Compound, System, Functional, Remark, Quadrupole interaction constant C_Q of the ⁷¹Ga nucleus [MHz]
reduced-density amorphous InGaZnO4 (ρ = 5.24 g cm⁻³), "Ga atom (bonded to 4 O at 1.77 to 1.90 Å), undefected host, quenched structure no. 2", LAK on r²SCAN geometries, such values missed their lab check; a learned potential made the glass, -24.2